Simulation summary

- ZrTaRu2Si2 (Pm): r²SCAN elastic constant (C46) 1.1 GPa
- CrIrPt2 (P4/mmm, no. 123): r²SCAN magnetisation 0.51 T, spin polarisation at Fermi level 54 %
- NiPt6Ge (Fmmm, no. 69): r²SCAN net magnetic moment 0.19 μB per atom
- C12H16INO2S (P21): r2SCAN+rVV10 mean electron effective mass 3.50 electron masses